Simulation summary

DFT-r2SCAN gives H_O in zircon-type ZrSiO4 (1 out of 24) a net spin moment of the cell of 1 μB and a largest spin moment on one atom of 0.219 μB.
DFT-PBEsol gives Ti_W in SrWO4 (strontium tungsten oxide) (space group C2/c, #15) (1 out of 4) a net spin moment of the cell of 2 μB and a largest spin moment on one atom of 0.371 μB.
mBEEF predicts that P_Li in LiLa2FeO6 (space group R-3, #148) (1 out of 4) (remark: not the ground state) has a net spin moment of the cell of 14 μB and a largest spin moment on one atom of 3.244 μB.
r2SCAN-L predicts that neutral V_Zn (site 1 of 5) in ordered Mg0.25Cd0.125Zn0.625O (space group P3m1, #156) (64 atoms/cell) (remark: doubtful: the moment doesn't fit the electron count, so bands are partly filled on this k-mesh) has a net spin moment of the cell of 1.755 μB and a largest spin moment on one atom of 0.411 μB.
DFT-r2SCAN gives neutral V_Se (next to 1 Al, 2 Cr and 1 Zn) in Zn2Cr3AlSe8 (space group R-3m, #166) (28 atoms/cell) a net spin moment of the cell of 19.93 μB and a largest spin moment on one atom of 3.450 μB.
MS1 predicts that Cd_V (site 1 of 2) in MnV2ZrO6 (space group R3, #146) (1 out of 8) has a net spin moment of the cell of 7 μB and a largest spin moment on one atom of 4.496 μB.
DFT-r2SCAN predicts that As_O in Sr4IrO6 (space group R-3c, #167) (1 out of 24) has a net spin moment of the cell of 3 μB and a largest spin moment on one atom of 0.534 μB.
DFT (LDA) predicts that a neutral H interstitial in Cs5HF4 (space group I4/m) (30-atom cell) has a net spin moment of the cell of 1 μB and a largest spin moment on one atom of 0.389 μB.
DFT-r2SCAN gives Cl substituting for O (site 1 of 3) in TbAl3B4O12 (space group R32) (1 in 24) a net spin moment of the cell of 11 μB and a largest spin moment on one atom of 5.370 μB.
DFT-PBEsol gives Rh_Zr in ZrS3 (zirconium trisulphide) (space group P2_1/m, #11) (1 out of 8) a net spin moment of the cell of 0.999 μB and a largest spin moment on one atom of 0.204 μB.
r2SCAN+rVV10 gives Se_Cl in ThTlTe2Cl (space group P-1, #2) (1 out of 6) (remark: doubtful: the moment doesn't fit the electron count, so bands are partly filled on this k-mesh) a net spin moment of the cell of 0.694 μB and a largest spin moment on one atom of 0.221 μB.
DFT-r2SCAN predicts that Ag_W in huanzalaite (magnesium wolframate) (1 out of 4) has a net spin moment of the cell of 1 μB and a largest spin moment on one atom of 0.411 μB.